Q: What does r2SCAN+rVV10//rev-vdW-DF2 give for the monoclinic AlCu(111) surface (C2/m) (outer planes as cut: Al2/Cu2/Al2/Cu at depths of 0.0/0.4/0.7/1.5 Å, axes: 12.1 × 4.1 × 6.9 Å) (remark: not checked against measurements)?
A: The work function is 4.4 eV.

Task: estimate the PBEsol result for Si on Ta's site at the 1/2⟨111⟩ edge dislocation in Ta (Im-3m) (Burgers vector 1/2⟨111⟩, line along ⟨112⟩, glide plane (110), one defect per 8.0 Å of line).
Answer: distance from Si to its nearest atom (at the core) 2.53 Å, Löwdin charge of Si (at the core) -0.26 e, distance of its best site from the core's centre 0.8 Å and excess Voronoi volume of its best site in the clean core -2.7 %

Q: What does ωB97M-V/SMD//B3LYP-D4 with 12 explicit outer waters and a learned potential's vibrations give for the aqueous conversion of [In(C2H4N4)(OH)(H2O)4]²⁺ (octahedral, singlet, ligand bound by 1 ring N, protonated at ring N) to [In(C2H4N4)(OH)(H2O)5]²⁺ (pentagonal bipyramidal, singlet, ligand bound by 1 ring N, protonated at ring N) (balanced by liquid water; ligand, in any protonation state: 3-amino-1,2,4-triazole) (remark: not checked against measurements; unsure by about 10 kJ/mol)?
A: The standard Gibbs energy change at 25 °C is 34.0 kJ/mol.

Q: What does r2SCAN give for a Zn atom (bonded to 4 O; 3.72 Å from the defect) at an O vacancy (charge 0; the missing O was bonded to 1 In, 1 Ga and 2 Zn; nearest metals Ga at 1.8 Å, Zn at 1.9 Å, Zn at 2.4 Å, In at 2.5 Å and In at 3.4 Å) in amorphous mixed oxide of indium, gallium and zinc in the atomic proportions 3:1:2 (remark: not checked against measurements; a learned potential made the glass; with the core hole its sign may differ)?
A: The initial-state Zn 1s binding-energy shift (relative to its element's mean in the defect-free film) is 0.12 eV and the initial-state Zn 1s binding-energy shift (relative to the same atom without the defect) is 0.10 eV.

Q: What does r2SCAN+rVV10 give for the etch step *PtCl2 + *Cl → PtCl3(g) (the Pt is an adatom, and takes Cl from the terrace) on Pt(111) with its terrace covered by 3.7 Cl per nm² (A = 1.07 nm² per surface cell) (remark: not checked against measurements; its electronic state is in doubt)?
A: The activation barrier is 0.50 eV and the reverse barrier (from the adsorbed products) is 0.58 eV.

Task: estimate the PBE0-D3(BJ) on r2SCAN+rVV10 geometries result for one Kr atom in Si₄₆N₃₂C₂₆H₂₈ model of a-SiCN:H at 21 at% H (at the bottleneck of one simulation cell, in a ring of 11 Si, 5 C and 6 N atoms, centered 1.73 Å from the nearest atom of the unperturbed glass, shortest contact Kr–H 2.34 Å) (remark: not checked against measurements; the glass is a bond-switching model).
Answer: barrier to permeation (highest point of the easiest path through the glass, relative to the free gas) 1.01 eV

Task: estimate the r2SCAN+rVV10 result for adsorbed F₂ on alpha-cristobalite SiO₂(101), 4.9 single SiOH/nm² (not dissociated, surface concentration 0.61E14 cm-2) (remark: at best metastable, as a reacted form is lower in r2SCAN+rVV10).
Answer: shortest nonbonded distance from adsorbate F to surface O 2.58 Å and largest change in F-F bond length on adsorption 0.014 Å

Q: What does RPBE//rev-vdW-DF2 give for the reaction Al(CH3CH(CH2)CH3)2(CH2CHCH2)* → Al(CH3CH(CH2)CH3)(CH2CHCH2)* + CH3CH(CH2)CH3* on Al/Rh-terminated RhAl(110) (remark: this method puts whole depositions too far uphill; a bond is so stretched that an adsorbate may be little more than its pieces)?
A: The reaction energy (each species adsorbed separately) is -0.06 eV.

Q: What does HSE06+rVV10 on r2SCAN+rVV10 geometries give for single Ca atom on free-standing monolayer 1H-WS₂ with a V_WS3 vacancy complex (one W and three neighbouring S, cut from the upper face) (adsorbed from above, 77-atom sheet supercell)?
A: The highest filled level relative to the vacuum (on the atom's side) is -5.61 eV and the lowest empty level relative to the vacuum (on the atom's side) is -4.65 eV.

Task: estimate the PBE0-D3(BJ)//ωB97X-D3(BJ) result for the gas-phase ion-pair formation e⁻ + SO2Br2 → SO2Br⁺ (rearranged) + Br⁻ + e⁻ (remark: not checked against measurements).
Answer: thermochemical threshold energy at 0 K 8.58 eV

Task: estimate the transition-state theory on RPBE//r2SCAN+rVV10 result for the reaction P(SiH3)3(g) + Cl* → P(SiH3)2* + SiH3Cl(g) (exchange with a surface group; the two bonds swap partners) at a surface Ge atom on Cl-covered Ge(001)-2×1 (2.56 nm² cell) (remark: not checked against measurements).
Answer: log10 of the rate of crossing the barrier in s⁻¹ (from the gas at 1 Torr, per free site, 300 °C) -21.4, log10 of the rate of crossing the barrier in s⁻¹ (from the gas at 1 Torr, per free site, 400 °C) -18.4 and log10 of the rate of crossing the barrier in s⁻¹ (from the gas at 1 Torr, per free site, 500 °C) -16.1

Q: What does rev-vdW-DF2 give for the reaction CH3N(CH2)CHC(CH2)O* → CH2N(CH2)CHC(CH2)O* + H* on Cu(111) (remark: not checked against measurements)?
A: The reaction energy (each species adsorbed separately) is 0.58 eV.

Task: estimate the ωB97M-V/SMD//B3LYP-D4 with no outer waters result for the aqueous [Fe(C₂H₄NO₂)₂(H₂O)₂]⁺ ion (octahedral, sextet, ligand bound by 2 amine N and 2 carboxyl O; ligand, in any protonation state: glycinate).
Answer: Wiberg bond order from Fe to the ligand's carboxyl O 0.37, Wiberg bond order from Fe to the ligand's amine N 0.26 and Wiberg bond order from Fe to water 0.20

Q: What does DD-r2SCAN give for Si_Zr in baddeleyite (ZrO₂) (total magnetic moment 0 μB for q = 0 and 1 μB for q = -1, metastable configuration at q = -1)?
A: The transition level above valence band (0/-1) is 5.59 eV and the transition level below conduction band (0/-1) is 0.42 eV.

Q: What does transition-state theory on optB88-vdW//r2SCAN+rVV10 (no better than guessing on published processes) give for the initial uptake of MoCl5 after the inhibitor butanal (100 Pa; a layer with a one-molecule gap in each cell wherever it stays) on bare Mo(110) versus methylated amorphous SiO2 (a model of SiOCH), with 2.8 Si-CH3 and 1.4 OH per nm² (precursor at 10 Pa) (remark: r2SCAN+rVV10 missed its lab check on sticking probabilities; first steps on ideal surfaces, not a film's selectivity; one patch of a glass that a learned potential made; the limits are for a further step that takes 1 s or no time; the slab may have a lower form; this approach missed its lab check on selectivity; uptake on Mo(110) is rough)?
A: The lower limit of log10 of the uptake rate on Mo(110) over that on SiOCH (250 °C) is -0.5, the lower limit of log10 of the uptake rate on Mo(110) over that on SiOCH (400 °C) is -1.2, the lower limit of log10 of the uptake rate on Mo(110) over that on SiOCH (550 °C) is -2.1, the upper limit of log10 of the uptake rate on Mo(110) over that on SiOCH (250 °C) is 2.3, the upper limit of log10 of the uptake rate on Mo(110) over that on SiOCH (400 °C) is 2.9 and the upper limit of log10 of the uptake rate on Mo(110) over that on SiOCH (550 °C) is 3.2.

Task: estimate the r2SCAN result for B on Si's site next to C on N's site in β-Si3N4 (P63/m) (charge +2, on the N site with 3 Si at 1.73 Å, atom: B with 3 N at 1.46 to 1.52 Å, part of the defect).
Answer: Bader charge of B (ground state) 2.22 e